hcp Ni (P63/mmc) by rev-vdW-DF2 → magnetic moment 0.6 μB per atom; vs experiment: Ni (Fm-3m): saturation moment per atom 0.6 μB (bulk)
Ag₃Pt (I4/mmm) by WC (remark: doubtful: it includes the strain energy of another functional's geometry) → formation energy 0.0 eV per atom